Simulation summary

amorphous InGaZnO4, Zn atom (bonded to 3 O and 1 H; to 4 O without the defect; 1.67 Å from the defect) at an O vacancy holding one H (charge +1; as H on metal; the missing O was bonded to 2 Ga and 1 Zn; nearest metals Zn at 2.2 Å, Ga at 2.2 Å, Ga at 2.4 Å, Zn at 2.8 Å and Ga at 3.2 Å) by LAK on r2SCAN geometries (remark: such values missed their lab check; a learned potential made the glass) -> ⁶⁷Zn quadrupolar coupling constant C_Q 18.8 MHz
gas-phase ion-pair formation e⁻ + Ni(CO)3(py) → Ni(CO)3⁻ + pyridine⁺ + e⁻, py: pyridine by ωB97M-V//ωB97X-D3(BJ) (remark: not checked against measurements; the double hybrid and the other functionals disagree) -> thermochemical threshold at 0 K 8.88 eV
iridium monosilicide (space group Pnma), suspended 0.47 nm diameter [010]-oriented nanowire, 4 atoms per repeat, as Ir2Si2 by PBEsol on rescaled r2SCAN geometries (remark: not checked against measurements) -> energy ΔE above the bulk crystalline phase (T = 0 K) 1.824 eV/atom, (E − E_bulk)/A at 0 K (A the nominal surface area) 2.44 J/m^2
gas-phase dissociation Au(CNMe) → Au + CNMe, CNMe: methyl isocyanide by CCSD(T)//ωB97X-D3(BJ) (remark: not checked against measurements) -> 0 K bond dissociation energy 0.97 eV
otherwise hydrogen-covered silicon (001)-(2×1) surface, reaction Si2H6(g) → SiH3* + SiH3* (dissociative adsorption; SiH3 goes to the Si atom and SiH3 to the Ge atom) at the two atoms of one dimer (bare Si and bare Ge), 2.36 nm² cell by transition-state theory on HSE06-D3(BJ)//r2SCAN+rVV10 (remark: r2SCAN+rVV10 missed its lab check on barriers) -> log10 r (r in s⁻¹ per free site), from the gas phase at 1 Torr and 400 °C 1.7, log10 r (r in s⁻¹ per free site), from the gas phase at 1 Torr and 600 °C 1.7, log10 r (r in s⁻¹ per free site), from the gas phase at 1 Torr and 800 °C 1.8, log10 r (r in s⁻¹ per free site), from the gas phase at 1 Torr and 1000 °C 1.8, log10 of the surface reaction rate constant in s⁻¹, starting from the adsorbed state, at 400 °C 7.6, log10 of the surface reaction rate constant in s⁻¹, starting from the adsorbed state, at 600 °C 8.6
4H-silicon carbide (space group P6_3mc), interstitial boron atom, in its lowest form at each charge by DD-r2SCAN (remark: not checked against measurements) -> lowest eigenvalue of the elastic dipole tensor in charge state +3, with the Fermi level at the VBM (positive for lattice expansion) -6.9 eV, intermediate principal value of the elastic dipole tensor (positive = expansive) for charge state +3, Fermi level at the VBM 6.9 eV, maximum eigenvalue of the elastic dipole tensor P_ij for q = +3 and E_F = E_VBM (positive = expansive) 6.9 eV
amorphous Al2O3 with 7.2 OH/nm², MoO2Cl2 adsorbed on a full inhibitor layer of pyridine (bound by pyridine → pyridine*; 0.9 per nm²), 1.11 nm² cell by ωB97M-V//r2SCAN+rVV10 (remark: not checked against measurements; one patch of a glass that a learned potential made; the slab has a lower form) -> non-dissociative adsorption energy (negative if bound) -1.83 eV
the gas-phase dissociative electron attachment e⁻ + RuFCl3 → RuFCl2 + Cl⁻ by ωB97M-V//ωB97X-D3(BJ) (remark: not checked against measurements; a ground state's spin is unsure) -> thermochemical threshold at 0 K -1.31 eV